DFT results

- ScMg₂Pd in F4̄3m, cubic: r2SCAN meta-GGA unscreened Drude plasma energy 4.31 eV, lowest plasmon excitation energy 12.31 eV, αs (opaque sample) 42 %, fraction of daylight transmitted by a 10-nm-thick film 35 %, mean imaginary part of the interband dielectric function from 800 to 2500 nm 31